We ran TASK on Ni_Fe in B20 FeSi (1 of 16 replaced) (remark: doubtful: the moment doesn't fit the electron count, so bands are partly filled on this k-mesh) and found that its total magnetization of the cell is 15.51 μ_B and its maximum local spin moment is 1.462 μ_B.

When neutral V_Y (next to 5 Bi and 1 Se) in Y₅Bi₄Se [I4/m] (supercell size: 30 atoms, reference: pure elements) is calculated with r2SCAN+SOC (remark: doubtful: it includes the strain energy of another functional's geometry), the defect formation energy is 2.6 eV.